Computed values

Ge(111) with one Br on each top Ge atom, etch step (*Ge)3GeBr + H2O(g) + H2O(g) → (*Ge)3Ge(OH) + HBr(g) + H2O(g) (H2O replacing Br, with a second H2O as the proton's relay), A = 1.25 nm² per surface cell by r²SCAN+rVV10 → length of the new Ge-O bond in the product 1.78 Å